First-principles data

At the HSE06 level, tetragonal CaRhNiSi2 (I-4m2) (+2.4% uniaxial strain along [110], other dimensions held) shows a calculated energy gap of 0.00 eV.

At the PET-MAD-S 1.6+D3(BJ) (machine-learned potential) level, rhombohedral Ag2SnGeBr6 (R3) (-4.5% uniaxial strain along [0001]) (remark: without LO-TO splitting) shows a highest phonon wavenumber at q = 0 (without LO–TO splitting) of 190 cm-1.

At the rev-vdW-DF2 level, tetragonal BaRhAl4Si2 (P4/mmm) shows an enthalpy of formation of -0.55 eV/atom.

According to LDA, orthorhombic CdAlAsO (Pca21) has an enthalpy of formation of -1.01 eV/atom.

According to r²SCAN+D3(BJ)-ATM, monoclinic SrGa4O7 (C2/c) (+1.5% uniaxial strain along [010]) (remark: without LO-TO splitting) has a highest phonon wavenumber at q = 0 (without LO–TO splitting) of 825 cm-1.

According to r²SCAN+rVV10, hexagonal Zr2N2Te (P63/mmc) (+1% biaxial strain in the (0001) plane) has a near-Fermi-level density of states (DOS, window half-width ≈ 0.2 eV) of 0.078 states/eV per atom, an E_strain of 3.004 meV/atom and an average of the two in-plane principal stresses (tension taken as positive) of 2.818 GPa.

According to LDA+SOC, hexagonal NbPdS2 (P-6m2) has an average volume per atom of 16.8 Å3/atom.

According to r2SCAN, trigonal CdSiTeO6 (P312) (remark: doubtful) has a hole eff. mass (directional harmonic avg.) of 1.166 mₑ.